Simulation summary

monoclinic HfO2 (110) twin boundary, Zr on Hf site, q = 0, areal solute density of 1 per 1.15 nm² by DFT-PBEsol (remark: not checked against measurements) => segregation energy at the most stable site, relative to a substitutional site in bulk HfO2 (negative = favorable segregation) -0.03 eV